We ran DFT (LDA) on the (11-20) surface plane of KCaCO3F (space group P-6m2) (7.7 Å film) (remark: doubtful: it includes the strain energy of another functional's geometry) and found that its specific surface energy is 0.6 J m⁻².